First-principles data

crystal  system  functional  Wiberg bond index (WBI) between Ti and F  Wiberg bond index (WBI) between Ti and the hydroxo ligand  Wiberg bond index (WBI) of the Ti–water bond
aqueous [TiF2(OH)2(H2O)2]⁻  distorted octahedral, doublet  ωB97M-V/SMD//B3LYP-D4 with no outer waters  0.56  0.64  0.19